DFT results

[r2SCAN meta-GGA] amorphous-phase InGaZnO4, O atom (bonded to 1 In and 2 Ga at 1.82 to 2.06 Å), sample 3, generated by quenching, no defect introduced (remark: such values missed their lab check; a learned potential made the glass): NQCC C_Q for ¹⁷O = 4.59 MHz, asymmetry ηQ of the quadrupole coupling tensor = 0.21